Simulation summary

compound & case & theory & remark & ionisation energy (vertical) [eV] & adiabatic IE to a weakly bound cationic complex of fragments [eV] & electron affinity (vertical) [eV] & AEA to a weakly bound anionic complex of fragments [eV] & vertical detachment energy of the anion (weakly bound fragments) [eV] \\
\hline
gaseous SnF4(OMe2) & name: (dimethyl ether)tetrafluorotin & r²SCAN-D4//ωB97X-D3(BJ) & not checked against measurements & 11.41 & 10.12 & 0.44 & 1.89 & 4.04 \\